DFT results

An O atom (bonded to 1 Ga and 2 Zn; 3.73 Å from the defect) at an O vacancy (charge +2; the missing O was bonded to 2 In and 1 Zn; nearest metals In at 2.2 Å, In at 2.4 Å, Zn at 2.6 Å, Zn at 3.7 Å and Zn at 3.7 Å) in low-density amorphous InGaZnO4 (5.53 g/cm³) was studied in LAK on r²SCAN geometries (remark: such values missed their lab check; a learned potential made the glass), where its ¹⁷O quadrupole coupling C_Q (eQV_zz/h) equals 4.76 MHz.
A Sn atom (bonded to 4 Cl, and to O of the surface) of intact adsorbed SnCl4 on α-cristobalite SiO2 (101) with silanol number αOH = 4.9 nm⁻² (single silanols) (0.61 nm⁻² coverage) was studied in r²SCAN ΔSCF on r²SCAN+rVV10 geometries (remark: not checked against measurements), where its Sn 3d5/2 CLS relative to Sn coordinated to 4 Cl in an isolated SnCl4 molecule equals -1.04 eV, its Sn 3d5/2 binding-energy shift excluding final-state relaxation, relative to Sn coordinated to 4 Cl in gaseous SnCl4 equals -0.38 eV and its final-state term of ΔBE(Sn 3d5/2) vs. gas-phase SnCl4 (reference Sn bonded to 4 Cl) equals -0.66 eV.